cubic Cu (copper) (space group Fm-3m, #225), B_i-C_i defect pair, 108-site supercell / r2SCAN (remark: not checked against measurements; the lone B has another site of nearly the same energy) / E_b of the most stable configuration found (E_b > 0 for attraction) 0.306 eV